Computed values

CdAg<sub>2</sub>GeS<sub>4</sub> (I-4, No. 82) by PET-OMat-S (machine-learned potential) → E<sub>form</sub> -0.4 eV atom⁻¹
Ga<sub>2</sub>PbTe<sub>4</sub> (Cccm, No. 66) by PET-OMat-S (machine-learned potential) → wavenumber of the lowest-lying optical phonon at the Brillouin zone centre (negative if imaginary) -25.42 cm^-1